Formula, Functional, Remark, Dissociation energy at 0 K [eV]
the gas-phase dissociation GaF2(OH)⁻ → GaF(OH)⁻ + F, ωB97M-V//ωB97X-D3(BJ), not checked against measurements, 4.04